Calculated properties

formula & system & theory & remark & activation energy of the vacancy hop relative to that of Ta itself (difference in barriers minus vacancy binding) [eV] \\
\hline
substitutional Pd on the Ta site in amorphous Ta4N5 & average over sites & r2SCAN & not checked against measurements; a learned potential made the glass; some hops differ from the host atom's; only 1 site gave a value; sites were chosen for an easy hop of the host's atom & 0.23 \\
substitutional In on the Ta site in amorphous Ni50Ta50 & average over sites & r2SCAN & this method missed its lab check; a learned potential made the glass; only 2 sites gave a value; sites were chosen for an easy hop of the host's atom & -0.63 \\